{"compound": "a-In–Ga–Zn–O with cation ratio In:Ga:Zn = 1:4:1", "system": "O atom (bonded to 1 In and 2 Ga; 3.27 Å from the defect) at an O vacancy (charge 0; the missing O was bonded to 1 In, 1 Ga and 2 Zn; nearest metals Zn at 1.7 Å, In at 1.7 Å, Zn at 1.8 Å, Ga at 2.4 Å and Ga at 3.6 Å)", "method": "r2SCAN", "remark": "such values missed their lab check; a learned potential made the glass", "¹⁷O quadrupolar coupling constant C_Q [MHz]": 5.17, "η_Q": 0.35}
{"compound": "gas-phase reaction In(OH)₂F + H₂O → In(OH)₃ + HF", "method": "r2SCAN-D4//ωB97X-D3(BJ)", "enthalpy change from reactants to products at 298 K [kJ/mol]": 33.7}
{"compound": "cubic ordered AlSb₀.₇₅As₀.₂₅", "space_group": "P4̄3m, #215", "system": "Ta interstitial (Taᵢ), ordered alloy", "method": "DD-RSH-CAM", "remark": "a lower state may be missing; spin-orbit coupling matters here, and is left out; less sure for a partly filled d or f shell; this method missed its lab check", "(1+/2+) defect level above the top of the valence band [eV]": 0.84, "(1+/2+) defect level below the bottom of the conduction band [eV]": 0.64, "(0/1+) defect level above the top of the valence band [eV]": 1.21, "(0/1+) defect level below the bottom of the conduction band [eV]": 0.27}
{"compound": "adsorbed SiH₂Cl₂ on a GaN(0001) surface with H on 75% of the top Ga atoms", "system": "coverage 0.95 per nm², reacted: split into SiH2Cl (on Ga and H) and Cl (on Ga), 1 Si-Cl bond opened", "method": "RPBE-D3//r2SCAN+rVV10", "remark": "not checked against measurements; the slab has an unscreened polarization field; other products may be lower", "reactive chemisorption energy, gas-phase reference (negative = exothermic) [eV]": -1.06}
{"compound": "gaseous BH3(NHMe2)", "system": "name: (dimethylamine)trihydridoboron", "method": "G0W0@ωB97X-D3(BJ)//ωB97X-D3(BJ)", "remark": "not checked against measurements", "binding energy of occupied level 9, counted from the highest, with levels of like energy grouped [eV]": 22.4, "binding energy of occupied level 10, counted from the highest, with levels of like energy grouped [eV]": 24.2, "binding energy of occupied level 11, counted from the highest, with levels of like energy grouped [eV]": 30.1}
{"compound": "Te-doped InGaZnO₄ (R3m, 11.1% of In sites substituted, 1.4×10²¹ cm⁻³)", "system": "non-SOC calculation, crystal with distinct Ga and Zn layers, ordered array of charge-neutral dopants, local symmetry C_s, undoped lattice constants from r2SCAN", "method": "r2SCAN", "remark": "the same calculation in HSE06 missed its lab check; another form is close in energy, and other methods may prefer it", "computed ΔE_g (undoped host, same electron density, jellium background) [eV]": -0.002, "blue shift of the absorption edge of the undoped host at the same electron concentration in jellium [eV]": 1.355, "optical effective mass m*_opt of the dopant-free host with as many extra electrons and a uniform neutralizing background [mₑ]": 0.465, "bare plasma energy of the jellium-doped host at the same electron density [eV]": 2.01}
{"compound": "clean 2×1 surface of pseudomorphic Si₀.₇₅Ge₀.₂₅(001) with the Si in-plane lattice parameter (in-plane strain −1.0%)", "system": "reaction Te (adatom) + Si (top layer) → Te (top layer) + Si (adatom) (an adatom's exchange into the top layer), slab model with a 2.36 nm² lateral cell", "method": "HSE06-D3(BJ)//r2SCAN+rVV10", "remark": "not checked against measurements; a bare dimer is flat rather than buckled in some state; one random arrangement of the alloy", "reaction energy, E(products) − E(reactants) [eV]": 0.86}
{"compound": "zincblende Si₀.₅Ge₀.₅", "system": "Sn-for-Ge substitution complexed with a Si vacancy (SnGe–VSi), an ordered alloy, charge 0, spin 1, about C3v symmetry, nucleus: Ge with 3 Si at 2.40 to 2.45 Å, with the most spin, mean of 3 alike", "method": "DD-PBE0 on HSE06 geometries", "remark": "the ground state is unsure; probably depends on the cell's size; the isotropic part lacks core polarization", "a_iso(⁷³Ge) [MHz]": -43.8, "b(⁷³Ge) (hyperfine tensor with A∥ = a + 2b) [MHz]": -5.26}
{"compound": "MoO₂(C5H7O2)2 on the Mo(321) surface precovered with 5.4 Al per nm²", "system": "1.67 nm² cell, acac: acetylacetonate", "method": "rev-vdW-DF2", "remark": "this method missed its lab check on clean surfaces; an adsorbed state may be short-lived; the clean surface was searched harder than the layer", "coverage-induced change in adsorption energy from the clean surface (positive if weaker) [eV]": 1.08}
{"compound": "amorphous InGaZnO₄ with a surface OH density of 6.9 nm⁻²", "system": "W atom (in C8H18N2W; bonded to 2 N, and to 2 O of the surface) of the adsorbed product of the step O-H* + O-W(NtBu)2(NMe2)* → (O)2W(NtBu)2* + HNMe2 (earlier: W(NtBu)2(NMe2)2 binds at O-H and loses NMe2 as HNMe2), θ = 0.86 nm⁻²", "method": "r2SCAN ΔSCF on r2SCAN+rVV10 geometries", "remark": "its lab check passed, but had no case like this; one small patch, and a learned potential made the glass; the surface is metastable, as it has a lower form; its calibration, in a metal, may not carry over; the product may have lower forms; less sure for a transition metal in a compound", "W 4f7/2 core-level binding energy (CLBE, from the surface's pre-adsorption vacuum level, aligned to one measured peak) [eV]": 38.62}
{"compound": "amorphous In-Ga-Zn oxide (In:Ga:Zn = 2:3:1)", "system": "In atom (with a share of the trapped electrons; neighbours O at 2.14, 2.16, 2.17 and 2.28 Å; nearest metal In at 2.95 Å; 1.53 Å from the defect) at an O vacancy with one H 3.4 Å away (charge -1; as H on metal; the missing O was bonded to 2 In, 1 Ga and 1 Zn; the metals nearest to the vacant site are In at 1.5 Å, In at 1.8 Å, In at 2.6 Å, In at 2.8 Å and Ga at 3.4 Å)", "method": "r2SCAN ΔSCF", "remark": "not checked against measurements; a learned potential made the glass; metals trap two of the electrons, and in HSE06 such forms are almost never as stable as charge +1; without the cell's charged background, about 0.2 eV higher per unit of positive charge", "In 3d binding energy relative to the average for indium in the defect-free film [eV]": -0.29}
{"compound": "O_i defect in amorphous Ga-Zn oxide, cation ratio Ga:Zn = 5:1", "system": "where, in charge state 0, a peroxide bond joins an O lying 2.00 Å from Ga and 2.32 Å from Zn to an O lying 1.89 and 1.93 Å from two Ga atoms", "method": "DD-PBE0", "remark": "a learned potential made the glass; not checked against measurements, and a related check on crystals missed; a single hole may be bound too weakly; one site in one model", "effective U of the defect [eV]": -0.41}
{"compound": "AlH(CH3) adsorbed on Al-terminated Al3Ti(110) precovered with 3.6 N(CH3)2 per nm²", "system": "1.4 nm² cell", "method": "r2SCAN+rVV10//rev-vdW-DF2", "remark": "the same calculation in rev-vdW-DF2 missed its lab check on clean surfaces; the layer rearranges into a higher form than its reference, and a lower one may exist", "formation energy referenced to solid aluminum and CH₄ gas [eV]": -0.32, "coverage-induced change in adsorption energy from the clean surface (positive if weaker) [eV]": -0.11}
{"compound": "bixbyite In2O3", "space_group": "Ia-3", "system": "Cr on In's site, C2-symmetric In site, neutral, 3 unpaired electrons, 1e20 defects/cm³", "method": "r2SCAN + T-matrix and Boltzmann transport", "remark": "this method missed its lab check; leaves out scattering by the defect's spin or reorientation", "mean defect-induced phonon scattering rate at 0.5 THz [ns⁻¹]": 0.0082, "mean defect-induced phonon scattering rate at 1 THz [ns⁻¹]": 0.13, "mean defect-induced phonon scattering rate at 1.5 THz [ns⁻¹]": 0.68, "mean defect-induced phonon scattering rate at 2 THz [ns⁻¹]": 2.3, "mean defect-induced phonon scattering rate at 3 THz [ns⁻¹]": 15, "mean defect-induced phonon scattering rate at 4 THz [ns⁻¹]": 37}
{"compound": "amorphous SiO₂ surface with a coverage of 4.1 OH/nm²", "system": "etch step (*O)SiF3 + HF(g) + iPrOH(g) → *OH + CH3(CH(CH3)(OH))(g) + SiF4(g) (HF breaking the last Si-O back bond, with iPrOH as the proton's relay; once the site has reacted with 2 HF), Si center with bond distances of 1.56, 1.57 and 1.57 Å to F and 1.60 Å to O before reaction, 1.60 Å bond cleaved, 1.45 nm² simulation cell", "method": "RPBE//r2SCAN+rVV10", "remark": "not checked against measurements; one patch of a glass that a learned potential made; one site of one small amorphous model; the surface is metastable, as it has a lower form", "coadsorption energy E_coads of both reactant molecules (negative = bound) [eV]": -0.40, "reaction energy from separated reactants to separated products [eV]": -0.48, "energy of reaction from infinitely separated reactants to surface-bound products prior to desorption [eV]": -0.14, "energy required to desorb both gaseous products [eV]": -0.34}
{"compound": "ferroelectric orthorhombic (Pca2_1) Hf₀.₅Zr₀.₅O₂ with 3.12% uncompensated oxygen vacancies (per O site)", "system": "uniform switching through the tetragonal structure, (111) film, ε_biax = +2%, one quasirandom Hf₁₆Zr₁₆O₆₂ cell", "method": "r2SCAN+rVV10", "remark": "the tetragonal structure is distorted", "transition-state cell volume normalised by the number of cation sites [Å³]": 33.98, "computed bandgap energy (at the transition state) [eV]": 1.32}
{"compound": "tetragonal HfSiO₄", "space_group": "I4₁/amd, #141", "system": "La-for-Hf substitution complexed with the H interstitial (La_Hf–Hᵢ), charge +2, spin 1, about C1 symmetry, nucleus: La with 8 O at 2.33 to 2.47 Å and 1 H at 2.65 Å, part of the defect, 4.78 Å from the atom with the most spin", "method": "HSE06", "remark": "the defect's images may have set the spin's place; the isotropic part lacks core polarization", "isotropic part of the ¹³⁹La hyperfine tensor [MHz]": 17.7, "b(¹³⁹La) (A∥ = a_iso + 2b) [MHz]": -3.26}
{"compound": "cubic C", "space_group": "Fd3̄m, #227", "system": "C-site Ti impurity at the 90-degree Shockley partial dislocation, Burgers vector 1/6⟨112⟩, line along ⟨110⟩, glide plane (111), core structure: glide set, with the double-period reconstruction, one defect per 10.1 Å of line", "method": "HSE06 on r2SCAN geometries", "remark": "the same calculation in r2SCAN missed its lab check in Si", "binding energy to the dislocation (positive = attractive) at a Fermi level 0.01 eV above the VBM [eV]": 4.07, "binding energy to the dislocation (positive = attractive) at a Fermi level 4.81 eV above the VBM [eV]": 6.38}
{"compound": "the aqueous cleavage of the Ge-O bond of Ge(GeH3)(OH)2-OGeH3 (a cluster model of germanium's native oxide) by HCl", "system": "3 further explicit waters, etchant at 1 mol/L, its parts already together, associative path", "method": "ωB97M-V/SMD//B3LYP-D4", "remark": "this method missed its lab check", "complexation free energy at 25 °C (reactant complex minus separated reactants) [kJ/mol]": 7.0, "Gibbs free energy difference ΔG at 25 °C of transition state 1 (Ge-Cl formation accompanied by H transfer) with respect to the sum of the isolated reactants [kJ/mol]": 17.5, "G_rel of the intermediate (adduct, 25 °C, separated reactants as reference) [kJ/mol]": 9.3, "ΔG of TS2 vs. separated reactants (Ge–O cleavage, 25 °C) [kJ/mol]": 16.0, "ΔG_PC relative to isolated reactants (T = 25 °C) [kJ/mol]": 8.7}
{"compound": "gaseous Ce2(OtBu)8 in the saturated vapor over solid Ce2(OtBu)8", "system": "molecular solid crystallizing in P21/c, primitive cell containing 2 formula units", "method": "PBE0-D4//rev-vdW-DF2", "remark": "the same calculation in rev-vdW-DF2 missed its lab check on differences between like compounds; melting and decomposition are ignored; this method overstates metal-organics' vapor pressures, on average over tenfold; a very soft mode may overstate the entropy and pressure", "mole fraction at T(P_vap = 1 Torr)": 0.00039}
{"compound": "second intermediate of Si–Si bond scission in SiH₂(OH)–SiH(SiH₃)₂ (Si cluster model) by aqueous HF₂⁻", "system": "3 further explicit waters, etchant at 1 mol/L, associative path; at this point: with the bond broken and a new group on the center", "method": "B3LYP-D4/C-PCM", "Si–Si_LG distance (LG: leaving group) [Å]": 5.005, "entering group–reaction centre–leaving group bond angle [degrees]": 56}
{"compound": "β-Si₃N₄", "system": "Ge-for-Si substitution complexed with a Ge-for-Si substitution (GeSi–GeSi), charge -1, spin 1/2, about C1 symmetry, nucleus: Si with 4 N at 1.73 to 1.74 Å, 4.51 Å from the atom with the most spin", "method": "HSE06", "remark": "this charge is never the stable one; the isotropic part lacks core polarization", "²⁹Si principal hyperfine coupling constant (smallest in magnitude) [MHz]": -19.6, "²⁹Si principal hyperfine coupling constant (intermediate in magnitude) [MHz]": -19.6, "silicon-29 hyperfine interaction along the principal axis of strongest coupling [MHz]": -22.7}
{"compound": "C on O's site with added H near the interface of amorphous HfO2 on amorphous InGaZnO4", "system": "6.7 Å into the amorphous InGaZnO4 from interface 1", "method": "HSE06", "remark": "one site in one model; the passivant doesn't stay bonded at the defect", "total spin magnetization in charge state +2 [μ_B]": 1, "Hirshfeld spin on the main spin-bearing atom, C, q = +2 [μ_B]": 0.42}
{"compound": "single Pb adatom on freestanding monolayer graphene with a divacancy edged by 4 alternating N and O dopants", "method": "r2SCAN+rVV10", "remark": "this method missed its lab check", "E_b at the lowest-energy site, relative to the free atom (positive = bound) [eV]": 2.26, "transition-state energy relative to the isolated atom, for passage through the sheet [eV]": 0.54, "most favourable site energy per Pb atom relative to bulk Pb [eV]": 0.84, "E_TS for penetration vs. bulk Pb [eV]": 3.64, "energy of the lowest-energy site referenced to the adatom on the pristine sheet [eV]": -1.79, "saddle-point energy for permeation through the sheet, relative to an adatom on the pristine sheet [eV]": 1.02}